Relaxed structures from a DFT study of Co(iPr-dad)2 adsorbed on Co/Si-terminated CoSi2(110)

They can include metastable forms and reference structures, such as a clean host or a free molecule. Learned potentials proposed many of the starting structures, and made any amorphous part.

A slab (C16Co41H32N4Si80, net moment 0.4 μB), relaxed in rev-vdW-DF2 with the first 72 atoms held:
173
Lattice="13.1029 0 0 -4.3676 12.3535 0 0 0 30" pbc="T T F"
Co 0 0 6
Co 6.551 0 6
Si 2.184 0.772 6
Si 8.735 0.772 6
Si 0 2.316 6
Si 6.551 2.316 6
Co 2.184 3.088 6
Co 8.735 3.088 6
Si 4.368 3.861 6
Si 10.919 3.861 6
Si 2.184 5.405 6
Si 8.735 5.405 6
Co -2.184 6.177 6
Co 4.368 6.177 6
Si 0 6.949 6
Si 6.551 6.949 6
Si -2.184 8.493 6
Si 4.368 8.493 6
Co 0 9.265 6
Co 6.552 9.265 6
Si 2.184 10.037 6
Si 8.735 10.037 6
Si 0 11.581 6
Si 6.551 11.581 6
Co 3.276 0 7.891
Co 9.827 0 7.891
Si 5.46 0.772 7.891
Si 12.011 0.772 7.891
Si 3.276 2.316 7.891
Si 9.827 2.316 7.891
Co -1.092 3.088 7.891
Co 5.459 3.088 7.891
Si 1.092 3.861 7.891
Si 7.643 3.861 7.891
Si -1.092 5.405 7.891
Si 5.46 5.405 7.891
Co 1.092 6.177 7.891
Co 7.643 6.177 7.891
Si 3.276 6.949 7.891
Si 9.827 6.949 7.891
Si 1.092 8.493 7.891
Si 7.643 8.493 7.891
Co -3.276 9.265 7.891
Co 3.276 9.265 7.891
Si -1.092 10.037 7.891
Si 5.46 10.037 7.891
Si -3.276 11.581 7.891
Si 3.276 11.581 7.891
Co 0 0 9.783
Co 6.551 0 9.783
Si 2.184 0.772 9.783
Si 8.735 0.772 9.783
Si 0 2.316 9.783
Si 6.551 2.316 9.783
Co 2.184 3.088 9.783
Co 8.735 3.088 9.783
Si 4.368 3.861 9.783
Si 10.919 3.861 9.783
Si 2.184 5.405 9.783
Si 8.735 5.405 9.783
Co -2.184 6.177 9.783
Co 4.368 6.177 9.783
Si 0 6.949 9.783
Si 6.551 6.949 9.783
Si -2.184 8.493 9.783
Si 4.368 8.493 9.783
Co 0 9.265 9.783
Co 6.552 9.265 9.783
Si 2.184 10.037 9.783
Si 8.735 10.037 9.783
Si 0 11.581 9.783
Si 6.551 11.581 9.783
Co -1.093 3.089 11.639
Co 5.461 3.091 11.639
Co 1.093 6.175 11.646
Co 7.644 6.181 11.631
Co -3.275 9.263 11.637
Co 3.277 9.26 11.636
Co -1.092 12.351 11.643
Co 9.825 -0.001 11.666
Si 5.47 0.769 11.696
Si 12.027 0.768 11.697
Si 3.268 2.328 11.698
Si 9.817 2.331 11.701
Si 1.103 3.852 11.7
Si 7.654 3.859 11.702
Si -1.106 5.415 11.705
Si 5.449 5.417 11.705
Si 3.29 6.937 11.705
Si 9.841 6.938 11.705
Si 1.082 8.501 11.704
Si 7.628 8.501 11.707
Si -1.08 10.023 11.701
Si 5.472 10.023 11.708
Si -3.292 11.586 11.696
Si 3.257 11.582 11.698
Si 2.183 0.761 13.511
Si 8.725 0.781 13.527
Si -0.028 2.326 13.549
Si 10.947 3.852 13.545
Si 2.173 5.415 13.55
Si 0.016 6.931 13.547
Si 4.342 8.506 13.544
Si 8.768 10.032 13.536
Si -0.012 11.58 13.537
Si 6.55 11.585 13.533
Co 13.098 0.001 13.588
Si 6.525 2.328 13.555
Co 2.181 3.087 13.577
Co 8.738 3.107 13.576
Si 4.389 3.846 13.552
Si 8.705 5.447 13.555
Co -2.185 6.179 13.591
Co 4.373 6.178 13.585
Si 6.586 6.923 13.56
Si -2.206 8.509 13.553
Co -0.002 9.258 13.581
Co 6.559 9.262 13.596
Si 2.21 10.02 13.56
Co 2.173 12.352 13.571
H 6.733 9.521 15.608
H 8.829 3.036 15.806
H 4.52 10.746 15.93
H 2.268 2.5 16.219
H 8.355 0.882 16.348
C 5.213 11.415 16.449
H -0.163 2.249 16.522
C 9.321 0.447 16.605
H 1.885 0.804 16.602
C 6.754 9.611 16.745
H 8.53 8.391 16.752
H 8.86 10.14 16.755
C 8.856 3.194 16.903
H 6.091 7.561 16.871
H 4.758 8.729 16.913
C 1.886 1.827 17.006
N 6.333 10.986 17.027
H 10.977 3.095 17.137
H 8.877 4.281 17.067
N 10.3 1.14 17.181
H 0.814 4.382 17.229
C 8.197 9.358 17.158
H 7.919 2.8 17.328
C 5.786 8.545 17.258
C 0.478 2.257 17.42
C 10.094 2.561 17.528
Co 11.652 0.04 17.895
H 2.583 1.872 17.858
C 0.488 3.674 18.005
N -0.116 1.264 18.338
H 8.314 9.338 18.251
H -0.508 3.979 18.355
H 5.78 8.499 18.358
H 1.189 3.752 18.85
C 10.052 2.725 19.052
H 9.982 3.792 19.312
C 0.475 1.044 19.511
H 9.166 2.212 19.459
H 10.946 2.303 19.527
H 6.648 9.896 19.507
N 7.722 11.655 19.553
H 5.052 11.771 19.691
H 1.328 1.629 19.859
C 6.857 10.684 20.243
C 8.656 12.326 20.229
C 5.521 11.352 20.591
H 4.833 10.618 21.036
H 8.483 9.61 21.23
H -4.163 12.076 21.252
H 5.68 12.169 21.314
C 7.494 10.028 21.467
H 6.849 9.207 21.807
H 7.6 10.73 22.307

A slab (C16Co41H32N4Si80, net moment 1 μB), relaxed in rev-vdW-DF2 with the first 72 atoms held:
173
Lattice="13.1029 0 0 -4.3676 12.3535 0 0 0 30" pbc="T T F"
Co 0 0 6
Co 6.551 0 6
Si 2.184 0.772 6
Si 8.735 0.772 6
Si 0 2.316 6
Si 6.551 2.316 6
Co 2.184 3.088 6
Co 8.735 3.088 6
Si 4.368 3.861 6
Si 10.919 3.861 6
Si 2.184 5.405 6
Si 8.735 5.405 6
Co -2.184 6.177 6
Co 4.368 6.177 6
Si 0 6.949 6
Si 6.551 6.949 6
Si -2.184 8.493 6
Si 4.368 8.493 6
Co 0 9.265 6
Co 6.552 9.265 6
Si 2.184 10.037 6
Si 8.735 10.037 6
Si 0 11.581 6
Si 6.551 11.581 6
Co 3.276 0 7.891
Co 9.827 0 7.891
Si 5.46 0.772 7.891
Si 12.011 0.772 7.891
Si 3.276 2.316 7.891
Si 9.827 2.316 7.891
Co -1.092 3.088 7.891
Co 5.459 3.088 7.891
Si 1.092 3.861 7.891
Si 7.643 3.861 7.891
Si -1.092 5.405 7.891
Si 5.46 5.405 7.891
Co 1.092 6.177 7.891
Co 7.643 6.177 7.891
Si 3.276 6.949 7.891
Si 9.827 6.949 7.891
Si 1.092 8.493 7.891
Si 7.643 8.493 7.891
Co -3.276 9.265 7.891
Co 3.276 9.265 7.891
Si -1.092 10.037 7.891
Si 5.46 10.037 7.891
Si -3.276 11.581 7.891
Si 3.276 11.581 7.891
Co 0 0 9.783
Co 6.551 0 9.783
Si 2.184 0.772 9.783
Si 8.735 0.772 9.783
Si 0 2.316 9.783
Si 6.551 2.316 9.783
Co 2.184 3.088 9.783
Co 8.735 3.088 9.783
Si 4.368 3.861 9.783
Si 10.919 3.861 9.783
Si 2.184 5.405 9.783
Si 8.735 5.405 9.783
Co -2.184 6.177 9.783
Co 4.368 6.177 9.783
Si 0 6.949 9.783
Si 6.551 6.949 9.783
Si -2.184 8.493 9.783
Si 4.368 8.493 9.783
Co 0 9.265 9.783
Co 6.552 9.265 9.783
Si 2.184 10.037 9.783
Si 8.735 10.037 9.783
Si 0 11.581 9.783
Si 6.551 11.581 9.783
Co 3.291 0.008 11.645
Co -1.087 3.085 11.637
Co 5.464 3.068 11.64
Co 1.094 6.175 11.633
Co 3.272 9.274 11.622
Co 5.439 12.348 11.646
Si 12.016 0.762 11.695
Si 3.266 2.331 11.707
Si 9.822 2.329 11.687
Si 7.645 3.839 11.693
Si 1.107 3.853 11.704
Si -1.097 5.41 11.696
Si 5.436 5.391 11.694
Co 7.638 6.178 11.674
Si 3.286 6.95 11.697
Si 9.844 6.951 11.691
Si 1.08 8.498 11.692
Si 7.634 8.511 11.695
Co -3.275 9.271 11.656
Si -1.079 10.032 11.691
Si 5.46 10.024 11.7
Si -3.277 11.598 11.695
Si 5.501 0.749 11.757
Si 3.234 11.597 11.752
Si 2.197 0.769 13.542
Si 8.753 0.776 13.521
Si -0.012 2.337 13.545
Si 10.94 3.837 13.548
Si 2.146 5.422 13.55
Si 8.787 5.371 13.467
Si 0.033 6.943 13.546
Si 6.493 6.987 13.482
Si -2.169 8.495 13.534
Si 2.22 9.974 13.54
Si 8.727 10.043 13.534
Si -0.028 11.587 13.528
Si 6.552 11.6 13.532
Co 0.006 0.011 13.573
Si 6.522 2.354 13.587
Co 2.189 3.095 13.586
Co 8.734 3.074 13.574
Si 4.403 3.843 13.567
Co -2.171 6.177 13.57
Co 4.35 6.17 13.568
Si 4.318 8.518 13.582
Co 0.01 9.275 13.568
Co 6.539 9.276 13.576
Co 2.191 12.35 13.746
H 4.394 1.331 15.634
H 4.087 11.064 15.801
H 1.542 11.321 15.912
C 2.196 12.193 16.017
H 7.721 6.102 16.141
H 8.717 3.785 16.186
C 3.594 11.948 16.223
H 10.583 2.126 16.25
H 6.043 11.975 16.331
H 6.521 4.845 16.517
H 10.183 5.676 16.582
N 6.102 0.927 16.738
C 4.663 1.211 16.705
H -0.388 11.475 16.734
C 7.423 5.352 16.889
N 8.614 0.442 16.994
H 4.944 3.349 16.958
H 2.741 0.319 17.138
C 8.564 4.358 17.121
C 10.061 0.235 17.186
H 11.899 1.37 17.178
C 10.815 1.557 17.162
C 3.806 0.07 17.264
H 3.298 2.776 17.315
C 4.366 2.53 17.41
C 9.867 5.087 17.458
H 10.674 4.386 17.705
Co 7.395 1.677 17.815
H 7.174 5.883 17.822
H 10.546 2.163 18.039
N 8.163 3.365 18.134
H 9.737 5.788 18.297
H -0.366 12.267 18.335
H 4.618 2.475 18.481
H 5.485 10.829 18.462
C 5.97 11.816 18.476
H 7.053 11.663 18.592
H 1.781 11.543 18.925
H 9.972 0.028 19.348
C 8.088 3.736 19.413
H 3.474 11.261 19.384
N 7.305 1.586 19.681
H 8.359 4.739 19.749
C 2.479 11.502 19.773
H 4.726 0.871 20.288
C 7.631 2.734 20.28
H 2.161 10.691 20.444
C 6.849 0.469 20.532
C 5.458 0.774 21.103
H 7.564 0.391 21.374
H 7.555 2.86 21.363
H 5.453 1.708 21.681
H 0.765 12.31 21.763

A slab (C16Co41H32N4Si80, net moment 0.5 μB), relaxed in rev-vdW-DF2 with the first 72 atoms held:
173
Lattice="13.1029 0 0 -4.3676 12.3535 0 0 0 30" pbc="T T F"
Co 0 0 6
Co 6.551 0 6
Si 2.184 0.772 6
Si 8.735 0.772 6
Si 0 2.316 6
Si 6.551 2.316 6
Co 2.184 3.088 6
Co 8.735 3.088 6
Si 4.368 3.861 6
Si 10.919 3.861 6
Si 2.184 5.405 6
Si 8.735 5.405 6
Co -2.184 6.177 6
Co 4.368 6.177 6
Si 0 6.949 6
Si 6.551 6.949 6
Si -2.184 8.493 6
Si 4.368 8.493 6
Co 0 9.265 6
Co 6.552 9.265 6
Si 2.184 10.037 6
Si 8.735 10.037 6
Si 0 11.581 6
Si 6.551 11.581 6
Co 3.276 0 7.891
Co 9.827 0 7.891
Si 5.46 0.772 7.891
Si 12.011 0.772 7.891
Si 3.276 2.316 7.891
Si 9.827 2.316 7.891
Co -1.092 3.088 7.891
Co 5.459 3.088 7.891
Si 1.092 3.861 7.891
Si 7.643 3.861 7.891
Si -1.092 5.405 7.891
Si 5.46 5.405 7.891
Co 1.092 6.177 7.891
Co 7.643 6.177 7.891
Si 3.276 6.949 7.891
Si 9.827 6.949 7.891
Si 1.092 8.493 7.891
Si 7.643 8.493 7.891
Co -3.276 9.265 7.891
Co 3.276 9.265 7.891
Si -1.092 10.037 7.891
Si 5.46 10.037 7.891
Si -3.276 11.581 7.891
Si 3.276 11.581 7.891
Co 0 0 9.783
Co 6.551 0 9.783
Si 2.184 0.772 9.783
Si 8.735 0.772 9.783
Si 0 2.316 9.783
Si 6.551 2.316 9.783
Co 2.184 3.088 9.783
Co 8.735 3.088 9.783
Si 4.368 3.861 9.783
Si 10.919 3.861 9.783
Si 2.184 5.405 9.783
Si 8.735 5.405 9.783
Co -2.184 6.177 9.783
Co 4.368 6.177 9.783
Si 0 6.949 9.783
Si 6.551 6.949 9.783
Si -2.184 8.493 9.783
Si 4.368 8.493 9.783
Co 0 9.265 9.783
Co 6.552 9.265 9.783
Si 2.184 10.037 9.783
Si 8.735 10.037 9.783
Si 0 11.581 9.783
Si 6.551 11.581 9.783
Co 3.274 0.002 11.636
Co 9.828 0.012 11.644
Co 5.464 3.086 11.624
Co 11.991 3.083 11.643
Co -3.278 9.269 11.642
Co 3.279 9.268 11.643
Si 5.468 0.761 11.694
Si 12.025 0.762 11.705
Si 3.27 2.326 11.7
Si 9.791 2.338 11.749
Si 1.091 3.841 11.693
Si 7.661 3.821 11.737
Si -1.102 5.401 11.684
Si 5.439 5.397 11.697
Co 1.098 6.176 11.657
Co 7.647 6.158 11.677
Si 3.293 6.949 11.695
Si 9.85 6.954 11.684
Si 1.087 8.511 11.694
Si 7.636 8.503 11.693
Si -1.081 10.034 11.7
Si 5.471 10.038 11.696
Si -3.285 11.593 11.703
Si 3.263 11.591 11.696
Si 8.749 0.745 13.536
Si -0.017 2.332 13.543
Si 6.476 2.327 13.545
Si 2.207 5.378 13.495
Si 8.79 5.381 13.476
Si -0.018 6.973 13.492
Si 6.516 6.986 13.49
Si 2.2 10.039 13.544
Si 8.754 10.027 13.548
Si 6.542 11.602 13.542
Co 0.009 0.002 13.583
Co 6.552 0.007 13.573
Si 2.215 0.745 13.556
Co 2.181 3.076 13.571
Si 4.405 3.83 13.581
Si 10.967 3.85 13.586
Co -2.173 6.17 13.563
Co 4.367 6.171 13.576
Si -2.2 8.496 13.55
Si 4.35 8.505 13.553
Co 0.003 9.278 13.573
Co 6.553 9.281 13.575
Si -0.02 11.609 13.55
Co 8.722 3.087 13.726
H 8.434 7.071 15.728
H 10.17 1.183 15.755
H 7.069 4.717 15.757
H 7.968 2.314 15.975
C 8.644 3.177 15.968
H -0.183 4.255 16.131
C 8.075 4.486 16.122
H 1.371 6.214 16.265
H -0.685 2.08 16.374
N 9.873 3.053 16.6
H 2.138 3.786 16.642
H -0.295 6.679 16.691
C 10.325 1.659 16.751
N 8.802 5.346 16.816
H 6.259 6.433 16.83
C 8.427 6.778 16.8
H 12.089 0.469 17.037
C 0.568 6.074 17.006
C 11.797 1.529 17.093
C 0.196 4.591 17.111
H -2.62 7.421 17.077
H 6.755 8.106 17.123
C 7.017 7.056 17.328
H 9.266 8.694 17.322
H 8.398 0.939 17.54
C 1.421 3.749 17.478
C 9.484 7.629 17.492
Co 10.36 4.558 17.565
H 1.16 2.697 17.655
H 5.394 12.174 17.742
C 9.473 0.882 17.764
H 0.925 6.451 17.977
H 12.006 1.899 18.107
N -0.934 4.451 18.054
H 1.935 4.141 18.369
H 6.946 6.89 18.414
H 9.516 7.448 18.577
H 9.641 1.268 18.781
H 8.037 3.256 18.933
C -0.703 4.616 19.355
N 10.13 4.909 19.37
H 8.221 5.675 19.366
H 0.304 4.664 19.773
C 8.105 3.629 19.963
C 8.801 4.992 20.002
C 11.234 4.8 20.114
H 7.088 3.713 20.373
H 8.665 2.895 20.564
H 11.219 4.853 21.202
C 8.821 5.57 21.417
H 9.374 6.52 21.458
H 7.787 5.763 21.735
H 9.262 4.873 22.145

A slab (C16Co41H32N4Si80, net moment 1.1 μB), relaxed in rev-vdW-DF2 with the first 72 atoms held:
173
Lattice="13.1029 0 0 -4.3676 12.3535 0 0 0 30" pbc="T T F"
Co 0 0 6
Co 6.551 0 6
Si 2.184 0.772 6
Si 8.735 0.772 6
Si 0 2.316 6
Si 6.551 2.316 6
Co 2.184 3.088 6
Co 8.735 3.088 6
Si 4.368 3.861 6
Si 10.919 3.861 6
Si 2.184 5.405 6
Si 8.735 5.405 6
Co -2.184 6.177 6
Co 4.368 6.177 6
Si 0 6.949 6
Si 6.551 6.949 6
Si -2.184 8.493 6
Si 4.368 8.493 6
Co 0 9.265 6
Co 6.552 9.265 6
Si 2.184 10.037 6
Si 8.735 10.037 6
Si 0 11.581 6
Si 6.551 11.581 6
Co 3.276 0 7.891
Co 9.827 0 7.891
Si 5.46 0.772 7.891
Si 12.011 0.772 7.891
Si 3.276 2.316 7.891
Si 9.827 2.316 7.891
Co -1.092 3.088 7.891
Co 5.459 3.088 7.891
Si 1.092 3.861 7.891
Si 7.643 3.861 7.891
Si -1.092 5.405 7.891
Si 5.46 5.405 7.891
Co 1.092 6.177 7.891
Co 7.643 6.177 7.891
Si 3.276 6.949 7.891
Si 9.827 6.949 7.891
Si 1.092 8.493 7.891
Si 7.643 8.493 7.891
Co -3.276 9.265 7.891
Co 3.276 9.265 7.891
Si -1.092 10.037 7.891
Si 5.46 10.037 7.891
Si -3.276 11.581 7.891
Si 3.276 11.581 7.891
Co 0 0 9.783
Co 6.551 0 9.783
Si 2.184 0.772 9.783
Si 8.735 0.772 9.783
Si 0 2.316 9.783
Si 6.551 2.316 9.783
Co 2.184 3.088 9.783
Co 8.735 3.088 9.783
Si 4.368 3.861 9.783
Si 10.919 3.861 9.783
Si 2.184 5.405 9.783
Si 8.735 5.405 9.783
Co -2.184 6.177 9.783
Co 4.368 6.177 9.783
Si 0 6.949 9.783
Si 6.551 6.949 9.783
Si -2.184 8.493 9.783
Si 4.368 8.493 9.783
Co 0 9.265 9.783
Co 6.552 9.265 9.783
Si 2.184 10.037 9.783
Si 8.735 10.037 9.783
Si 0 11.581 9.783
Si 6.551 11.581 9.783
Co 3.274 0.001 11.644
Co 9.829 0.017 11.631
Co 5.462 3.084 11.627
Co 11.993 3.084 11.629
Co 1.095 6.173 11.636
Co 3.277 9.269 11.636
Si 5.469 0.758 11.693
Si 12.027 0.768 11.71
Si 3.267 2.328 11.7
Si 1.087 3.838 11.696
Si 7.662 3.818 11.737
Si -1.102 5.398 11.691
Si 5.435 5.394 11.695
Co 7.648 6.158 11.706
Si 3.288 6.949 11.692
Si 9.855 6.957 11.685
Si 1.087 8.508 11.694
Si 7.637 8.508 11.692
Co -3.276 9.271 11.654
Si -1.078 10.033 11.701
Si 5.468 10.045 11.692
Si -3.289 11.598 11.705
Si 3.267 11.592 11.695
Si 9.795 2.342 11.755
Si 8.767 0.726 13.542
Si 2.202 0.755 13.547
Si 6.48 2.315 13.529
Si 2.181 5.392 13.501
Si 8.829 5.361 13.463
Si 0.016 6.961 13.495
Si 6.475 7.012 13.469
Si -2.185 8.487 13.544
Si 2.211 10.034 13.548
Si 8.735 10.047 13.538
Si -0.008 11.6 13.545
Co 0.003 0.015 13.589
Co 6.558 0.004 13.572
Si -0.045 2.355 13.579
Co 2.176 3.078 13.57
Si 4.39 3.833 13.576
Si 10.99 3.828 13.605
Co -2.161 6.17 13.572
Co 4.352 6.169 13.571
Si 4.334 8.513 13.562
Co 0.008 9.274 13.576
Co 6.545 9.293 13.568
Si 6.526 11.62 13.556
Co 8.727 3.081 13.724
H 6.926 4.623 15.659
H 10.594 1.479 15.751
H 7.681 6.955 15.835
H 7.899 2.261 15.885
C 8.534 3.145 16.004
C 7.909 4.431 16.104
H 1.261 5.955 16.233
H -1.24 6.246 16.175
H 0.389 4.441 16.55
H 9.834 7.728 16.697
H 0.135 8.194 16.666
C 10.372 1.752 16.805
N 9.679 3.046 16.758
N 8.531 5.34 16.84
H 8.554 0.516 16.882
C 0.599 5.444 16.947
C 7.945 6.693 16.884
H -0.781 2.664 17.082
C -0.687 6.251 17.134
H 5.926 5.987 17.342
H 5.685 12.027 17.304
C 9.516 0.63 17.402
C 8.96 7.715 17.363
H 8.512 8.721 17.355
H 12.247 0.94 17.514
C 11.695 1.891 17.546
C -0.382 7.704 17.507
H 6.19 7.723 17.622
C 6.654 6.728 17.703
H -1.3 8.267 17.722
Co 10.003 4.542 17.781
H 1.143 5.342 17.899
N -1.581 5.602 18.109
H 9.299 7.483 18.386
H 0.278 7.763 18.386
H 9.324 0.81 18.471
H 11.53 2.161 18.603
H 6.86 6.529 18.766
H 8.056 2.538 19.049
H 7.188 4.087 18.982
C -1.195 5.521 19.384
N 9.855 4.504 19.639
C 7.657 3.358 19.658
H -0.23 5.9 19.729
C 10.974 4.92 20.24
H 6.879 2.953 20.321
C 8.751 4.017 20.488
H 7.785 5.954 20.678
H 9.18 3.257 21.172
H 11.127 4.806 21.316
C 8.186 5.165 21.332
H 7.371 4.8 21.974
H 8.956 5.615 21.974
